gallium-doped 3C-SiC (F-43m) with [Ga_Si] = 7.6×10²⁰ cm⁻³ (1.56% of that sublattice), without spin-orbit coupling, periodic arrangement of neutral dopant atoms, undoped bulk r2SCAN cell dimensions; TASK on r²SCAN geometries (remark: not checked against measurements); Fermi level position below the VBM in a rigid-band model of the undoped host with the same number of holes: 0.100 eV; N(EF) of the undoped host with rigid bands at the same hole concentration: 1e+22 per eV per cm³
Si (Fd-3m) with Ga on 0.463% of the Si sites (2.3×10²⁰ cm⁻³), periodic array of neutral dopants, at the undoped r2SCAN lattice, no spin-orbit coupling; LAK on r²SCAN geometries (remark: not checked against measurements); depth of the Fermi level below the VBM (pristine host, same hole density, compensating jellium): 0.117 eV
2H-WS2 (P63/mmc) with As on 2.08% of the S sites (7.7×10²⁰ cm⁻³), bulk layered crystal, periodic array of neutral dopants, at the undoped r2SCAN+rVV10 lattice, no spin-orbit coupling; TASK on r²SCAN+rVV10 geometries (remark: not checked against measurements); Fermi level position below the VBM in a rigid-band model of the undoped host with the same number of holes: 0.441 eV; N(EF) of the undoped host with rigid bands at the same hole concentration: 3e+21 per eV per cm³
aluminum-doped 4H-SiC (P6_3mc) with [Al_Si] = 3.8×10²⁰ cm⁻³ (0.781% of that sublattice), neutral dopant in a periodic supercell, hexagonal site with 4 C neighbors, undoped r2SCAN lattice parameters, 3m site symmetry, without SOC; r2SCAN (remark: not checked against measurements; another form is close in energy, and other methods may prefer it); Fermi level position below the VBM in a rigid-band model of the undoped host with the same number of holes: 0.085 eV; N(EF) of the undoped host with rigid bands at the same hole concentration: 6.7e+21 per eV per cm³